[LC-ωPBE] trigonal BaTiAs2O8 [P-3], O-site N (4-fold site), on 1 of 24 sublattice sites: total spin magnetic moment of the cell = 1 Bohr magnetons, maximum local spin moment = 0.588 Bohr magnetons
[r2SCAN+rVV10] monoclinic BaZrGeO5 [C2/c], neutral Ba vacancy, periodic cell with 32 atoms: total spin magnetic moment of the cell = 2 Bohr magnetons, maximum local spin moment = 0.457 Bohr magnetons